DFT results

With r2SCAN+rVV10, we obtain for Li3TlTiSe4 (P-43m, cubic) a mean Bader charge (Li) of 0.89 e, a mean Bader charge (Tl) of 0.64 e, a mean Bader charge (Ti) of 1.63 e and a mean Bader charge (Se) of -1.23 e.
Calculations on Zn3MnSe4 (I-42m) with r2SCAN yield a mean Bader charge (Zn) of 0.83 e, a mean Bader charge (Mn) of 1.13 e and a mean Bader charge (Se) of -0.91 e.
Calculations on C11H14BCoF4 (Cc, monoclinic) with r2SCAN+rVV10 yield a mean Bader charge (Co) of 0.80 e, a mean Bader charge (B) of 2.51 e, a mean Bader charge (C) of -0.11 e, a mean Bader charge (H) of 0.10 e and a mean Bader charge (F) of -0.87 e.
Calculations on SrLaIn (Pnma, orthorhombic) with r2SCAN yield a mean Bader charge (Sr) of 1.16 e, a mean Bader charge (La) of 1.05 e and a mean Bader charge (In) of -2.20 e.